Simulation summary

Q: What does GGA-PBEsol give for Zr3ScFe2Pd2 (space group I4mm, tetragonal)?
A: The energy of mixing ΔE_mix (reference states: Zr2FePd and Sc2FePd, both in space group P4/mmm) is -6.915 meV/atom, the VRH Poisson's ratio is 0.375, the longitudinal acoustic velocity (polycrystalline average) is 4.932 km s⁻¹, the transverse elastic wave velocity in the polycrystal is 2.207 km s⁻¹ and the Debye temperature from elastic constants is 290.7 K.